HSE06 on r2SCAN geometries predicts that a Ga atom (bonded to 4 O; 3.78 Å from the defect) at an O vacancy (charge +2; the missing O was bonded to 1 In, 1 Ga and 1 Zn; nearest metals Zn at 2.0 Å, In at 2.3 Å, Ga at 2.5 Å, Zn at 3.1 Å and In at 3.3 Å) in a-InGaZnO4 (cooling rate 270 K/ps) (remark: such values missed their lab check; a learned potential made the glass; the sign means little, as η is near 1) has a ⁷¹Ga quadrupole coupling C_Q (eQV_zz/h) of -8.8 MHz.